Calculated properties

Ru-doped Σ5 (001) twist grain boundary in fcc Cu, solute at the most compressed Cu site of the GB, 1 atom per 0.64 nm²; r2SCAN (remark: this method missed its lab check); dopant or impurity segregation energy, bulk Cu substitutional site as zero (negative if trapped) 0.07 eV